Computed values

Within PBEsol + Kubo-Greenwood, randomly placed Ag atoms on Ti sites in TiSi2 (titanium disilicide) in Fddd (11.9 per 100 lattice sites, or 36% of the Ti sites, atoms at rest, averaged over directions) is found to have a ρ0 of 165 μΩ-cm and a ratio of residual resistivity ρ0 to defect content of 14 μΩ cm per % of sites.
Within hybrid DFT (HSE06), a Pd-on-Pb substitution (Pd_Pb) in Pb2ZrTiO6 (PZT 50/50) in R3m (on the 3a site with 9 O neighbours at a mean 2.77 Å) (remark: a lower state may be missing) is found to have a ZPL position for hole capture by a center of charge -1 of 2.39 eV, a lattice reorganization energy λ (h⁺ capture, initial q = -1) of 1.40 eV, an average phonon energy ⟨ħω⟩ for hole trapping at a defect of charge -1 of 52 meV, a classical NMP hole-capture barrier (initial charge state -1) of 0.17 eV, a peak emission energy Eem for hole capture at charge -1 (if radiative) of 0.99 eV and a luminescence band width at 300 K for capture of a hole by the defect with charge -1 of 0.73 eV.
Within LAK on r2SCAN geometries, wurtzite CdS (P63mc) with In on 2.78% of the Cd sites (5.5×10²⁰ cm⁻³) (periodic array of neutral dopants, at the undoped r2SCAN+rVV10 lattice, no spin-orbit coupling) (remark: not checked against measurements) is found to have a valence-band shift ΔEv relative to the undoped crystal, aligned at the host cores of -0.030 eV, a spectral weight retained by the valence band edge of 96 %, an In character at the top of the valence band of 0.1 %, a doping-induced conduction band edge shift (aligned at the host cores) of -0.095 eV, a Bloch spectral weight of the CB edge of 97 % and an In contribution to the conduction band minimum of 5.8 %.
Within HSE06-D3(BJ)//r2SCAN+rVV10 with a ωB97M-V cluster correction, the reaction Si-H* + Cu(hfac)(vtms) → Si-Cu(vtms)* + Hhfac (ligand exchange on a hydrogen-ended surface; vtms = vinyltrimethylsilane) on Si(100)-2×1 fully terminated by H–Si–Si–H dimers (1.18 nm² cell) (remark: not checked against measurements) is found to have an overall ΔE‡ including the desorption step (greatest rise from any state to any that follows it) of 1.39 eV.
Within CCSD(T) with a fixed core hole on r2SCAN+rVV10 geometries, a P atom (bonded to 5 F) of gaseous phosphorus pentafluoride (PF5) (isolated molecule) is found to have a P 2p3/2 chemical shift referenced to the phosphorus atom bonded to 3 H in the free PH3 molecule of 7.43 eV.
Within RPBE//rev-vdW-DF2, the reaction Ni(CH2CHCH2)(Cp)* → Ni(Cp)* + CH2CHCH2* on Ni/Si-terminated NiSi(111) precovered with 2.6 N(CH3)2 per nm² (1.16 nm² cell) (remark: the barrier may be too high, as the path starts above the reactants' lowest state; the layer rearranges into a higher form than its reference, and a lower one may exist; it binds differently on the clean surface) is found to have a ΔEa,app (covered − clean), with gas-phase reference states of 1.97 eV.
S migration by the interstitial mechanism in rutile SnO2 in P42/mnm (path: the lowest for long-range travel along one line, charge +2) was studied in DFT (r2SCAN) (remark: a rival form or path lies close; not checked against measurements), where its lowest eigenvalue of the saddle-point elastic dipole tensor relative to the orientation-averaged ground state (positive for lattice expansion) equals -15.1 eV, its middle eigenvalue of ΔP = P_saddle − ⟨P_ground state⟩, with ⟨ ⟩ the average over orientations (positive for lattice expansion) equals -6.5 eV and its largest principal value of the saddle-point elastic dipole tensor relative to the orientationally averaged ground-state dipole tensor (positive for lattice expansion) equals 4.2 eV.
Sr interstitial in a-Si2N2O (Fermi level at mid-gap) was studied in HSE06 on r2SCAN geometries (remark: not checked against measurements; a learned potential made the glass; no lower charge was tried; the guest binds to a flaw of the glass in some cells), where its stable charge state q equals 2 e.
In on Sn's site next to N on O's site in α-SnO in P4/nmm (charge -1, Cs symmetry, atom: the defect's N, with 3 Sn and 1 In as neighbours) was studied in DFT (r2SCAN), where its single-atom spring constant k_max along the stiffest direction with all other atoms clamped equals 15.1 eV/Å², its intermediate principal value of the onsite force-constant tensor Φii (all other atoms clamped) equals 14.1 eV/Å² and its smallest eigenvalue of the on-site force-constant matrix with all other atoms held fixed equals 9.34 eV/Å².
Within rev-vdW-DF2, the surface reaction SiH2I2* → SiH2I* + I* over MnP-structured RhSi(011), Si-terminated, axes b < a < c, with a preadsorbed Cl density of 8.8 per nm² (1.58 nm² cell) (remark: this method missed its lab check on clean surfaces' barriers; a lower path may have been missed) is found to have an activation barrier relative to the adsorbed reactant of 0.91 eV and an Ea of the reverse step, with the products adsorbed apart as the reference of 1.86 eV.
the reaction NH2* + O* → NH* + OH* on the Si/Ti-terminated Ti5Si3(0001) surface was studied in rev-vdW-DF2 (remark: this method missed its lab check; the program warned about an electronic state; an adsorbed atom has sunk below the surface; a much lower path may exist), where its reaction barrier referenced to the separately adsorbed reactants equals 2.59 eV.
Within ωB97X-D3(BJ), the Sn(CH3)4 + CH3OH → Sn(CH3O)(CH3)3 + CH4 protolysis transition state in the gas phase (singlet path) is found to have an absolute value of the imaginary frequency of 1236 cm⁻¹ and a Σq_Hirshfeld (atoms of reactant 1) of 0.05 e.
Within harmonic transition-state theory on RPBE//rev-vdW-DF2, the reaction Ni(tmeda)(CH3)Cl* + H* → Ni(tmeda)Cl* + CH4* on Al-terminated Ni2Al3(10-11) (tmeda: tetramethylethylenediamine) (remark: the barrier may be far too high, as the path may not begin at the reactant's lowest pose; only an estimate, as no saddle converged; further bonds break past the saddle) is found to have a log₁₀(k_−1/s⁻¹), reverse step, per site with θ = 1 for each reacting adsorbate, T = 300 °C of -14.8.
Interstitial Ta in beta-Si3N4 in P63/m (net spin 3 μB at charge +2 and 2 μB at charge +1) was studied in DFT (r2SCAN) (remark: this method missed its lab check), where its trap level Et − Ev (1+/2+) equals 2.48 eV and its trap depth Ec − Et (1+/2+) equals 2.51 eV.
Within LDA + Kubo-Greenwood on PBEsol geometries, the amorphous phase of Ru35Nb65 (melt-quenched, atoms at rest) (remark: the same calculation in r2SCAN missed its lab check on glasses; not fully relaxed; a learned potential made the glass) is found to have a ρ_res of 104 μΩ-cm.
Within hybrid DFT (HSE06), substitutional Li (Li_C) in cubic diamond (carbon) (charge +1, spin 1, about C3v symmetry, nucleus: C with 4 C at 1.47 to 1.55 Å, 1.47 Å from the atom with the most spin, mean of 6 alike) (remark: may be spin-contaminated) is found to have a principal ¹³C hyperfine coupling constant of smallest magnitude of -6.55 MHz, a ¹³C hyperfine principal value A2 (intermediate in magnitude) of -9.68 MHz, a largest-magnitude principal value of the ¹³C hyperfine tensor of -10.9 MHz and a core-polarization contribution to the ¹³C isotropic hyperfine coupling constant of 0.20 MHz.
Within r2SCAN+rVV10, rutile TiO2 with 1 Ti replaced by Dy and 1 by Ta in a supercell of 16 formula units (lowest arrangement found, stress-free, space group Cm) (remark: not checked against measurements; the rutile cell can't hold a distortion that may lower it) is found to have an average length of the bonds to titanium of 1.956 Å, a minimum Ti bond distance d_min of 1.858 Å, an effective coordination number (ECN) of titanium of 5.9, a largest deviation of Ti from its ideal lattice site of 0.12 Å, an average length of the bonds to dysprosium of 2.188 Å and a minimum Dy bond distance d_min of 2.160 Å.
Within ωB97M-V//ωB97X-D3(BJ), gaseous LaCl2(OEt) (name: dichloro(ethoxo)lanthanum) is found to have a proportion of O 2p character in the vertically ionised molecular orbital of 63 %, a proportion of H 1s character in the vertically ionised molecular orbital of 15 %, a proportion of Cl 3p character in the vertically ionised molecular orbital of 11 %, a proportion of C 2p character in the vertically ionised molecular orbital of 7 % and a r_rms of the orbital vacated on vertical ionisation of 1.9 Å.
A C atom (in C5H7O2; bonded to H and 2 C) of reacted acetylacetone (enol) (split into C5H7O2 (on La) and H (on O)) on adsorbate-free hexagonal La2O3(0001) (coverage 0.83 per nm²) was studied in r2SCAN on r2SCAN+rVV10 geometries (remark: other products may be lower), where its Bader charge on C in the ground state equals 0.02 e.
Within hybrid DFT (HSE06), a Sr-on-Mg substitution (Sr_Mg) in magnesium aluminate spinel (with the pure elements as reservoirs) (remark: not checked against measurements) is found to have an E_form (EF at midgap) of 2.21 eV, a stable charge state q at midgap EF of 0.00 e, a formation energy (charge +2, Fermi level at VBM) of 1.51 eV, a formation energy (charge +1, Fermi level at VBM) of 1.78 eV and a formation energy (charge 0, Fermi level at VBM) of 2.21 eV.
the gas-phase protolysis Ti(N(CH3)2)2Cl2 + N2H4 → Ti(N(CH3)2)2(NH2NH)Cl + HCl was studied in PBE0-D3(BJ) on a saddle from the learned potential OrbMol-v2 (remark: not checked against measurements; DFT didn't confirm this saddle), where its electronic energy of the transition structure in step 2 of the 2-step singlet mechanism referenced to the isolated reactants equals 19.2 kJ/mol.
Within PBE0-D3(BJ)/SMD//B3LYP-D4 with 12 explicit outer waters, the formation of [Bi(C5H7O2)(OH)(H2O)2]⁺(aq) from [Bi(C5H7O2)(H2O)6]²⁺(aq) with release of H⁺ and 3 H2O into solution (ligand, in any protonation state: acetylacetonate) (remark: the same calculation in ωB97M-V/SMD missed its lab check; the method's mean absolute error on like measurements is 2.2 log units) is found to have a −log₁₀ Ka (T = 25 °C) of 0.0.
Within r2SCAN with semicore states, the 36 In atoms in amorphous In-Zn-O with In:Zn = 1:1 (defect-free, quenched sample 6) (remark: such values missed their lab check, which had only other elements; a learned potential made the glass) is found to have an average magnitude of the ¹¹⁵In quadrupole coupling constant C_Q over all In atoms of 224 MHz, a magnitude of the ¹¹⁵In quadrupole coupling constant C_Q averaged over the 15 atoms with 5 O nearest neighbors of 261 MHz and a magnitude of the ¹¹⁵In quadrupole coupling constant C_Q averaged over the 19 atoms with 6 O nearest neighbors of 179 MHz.
outward diffusion of S at the Pd(111) surface (1.7 S atoms/nm², from its most stable site up to 2.15 Å deep to that on the surface) was studied in rev-vdW-DF2 + harmonic transition-state theory (remark: not checked against measurements; a host atom moved far off its site), where its log10 k (k in s⁻¹) at 200 °C equals 8.5, its log10 k (k in s⁻¹) at 300 °C equals 9.3 and its log10 k (k in s⁻¹) at 400 °C equals 9.8.
the protolytic elimination of C2H6 from Ga(C2H5)3 + CH3SH to form Ga(C2H5)2(CH3S) in the gas phase was studied in transition-state theory with Eckart tunneling on ωB97M-V//ωB97X-D3(BJ) (remark: this method missed its lab check on rates), where its log10 of the per-collision reaction probability at 100 °C in the high-pressure limit equals -11.1, its log10 of the per-collision reaction probability at 200 °C in the high-pressure limit equals -10.0, its log10 of the per-collision reaction probability at 300 °C in the high-pressure limit equals -9.2 and its log10 of the per-collision reaction probability at 400 °C in the high-pressure limit equals -8.7.
Within DFT (r2SCAN), TaC (tantalum carbide) in Fm-3m (in tension along [111], other stresses relaxed) (remark: past the first instability in r2SCAN) is found to have a Cauchy stress at 27.5% tensile strain of 87.9 GPa, a Cauchy stress at 30% tensile strain of 89.1 GPa, a Cauchy stress at 32.5% tensile strain of 88.9 GPa, a Cauchy stress at 35% tensile strain of 88.1 GPa, a Cauchy stress at 37.5% tensile strain of 87.4 GPa and a Cauchy stress at 40% tensile strain of 85.2 GPa.
An O atom (bonded to 2 In and 1 Ga at 1.83 to 2.22 Å) in amorphous In-Ga-O with In:Ga = 1:1 (defect-free, quenched sample 5) was studied in r2SCAN with semicore states (remark: such values missed their lab check; a learned potential made the glass), where its ¹⁷O quadrupolar coupling constant C_Q equals 5.39 MHz.
N_O-H complex near the a-HfO2/a-InGa3Zn2O8 interface (0.6 Å into the amorphous InGa3Zn2O8 from interface 1) was studied in hybrid DFT (HSE06) (remark: one site in one model; the passivant doesn't stay bonded at the defect), where its net spin moment, q = +3 equals 1 μB and its maximum on-site spin moment from Hirshfeld partitioning, on N, charge state +3 equals 0.60 μB.
Within HISS, the C-Mg pair (C_Si–Mg_Si) in 4H-silicon carbide (on the quasi-cubic site of Si and the quasi-cubic site of Si, net spin 1 μB at charge -1 and 0 μB at charge -2) (remark: this method missed its lab check) is found to have a trap level Et − Ev (2-/1-) of 1.86 eV and a trap depth Ec − Et (2-/1-) of 1.82 eV.
the Mo-doped Σ9 (114)[1-10] symmetric tilt grain boundary in fcc Ir (substituting for Ir, 0.8 solute atoms per nm²) was studied in r2SCAN + Landauer transport (remark: this method missed its lab check on pure metals' clean boundaries; a lower structure may exist; may not be converged), where its ΔRA relative to the clean boundary equals 0.041 fΩ m², its resistance-area product equals 0.591 fΩ m², its mean electron reflectivity equals 54.7 % and its Landauer–Büttiker conductance per unit area equals 0.9253 ×10¹⁵ S/m².
the reaction HI* → H* + I* on Co/Si-terminated CoSi2(110) was studied in optB88-vdW//rev-vdW-DF2 (remark: the same calculation in rev-vdW-DF2 missed its lab check), where its activation barrier relative to the adsorbed reactant equals 0.13 eV and its ETS relative to the gas-phase reactant equals -0.43 eV.
Within LAK on r2SCAN geometries, an In atom (bonded to 6 O; 3.96 Å from the defect) at an O vacancy holding one H (charge +1; as H on metal; the missing O was bonded to 3 Ga; nearest metals Ga at 1.9 Å, Ga at 2.3 Å, Ga at 2.7 Å, Ga at 2.9 Å and Ga at 2.9 Å) in amorphous In-Ga-O with In:Ga = 1:2 (remark: such values missed their lab check, which had only other elements; a learned potential made the glass) is found to have a ¹¹⁵In nuclear quadrupole coupling constant (C_Q) of 152 MHz.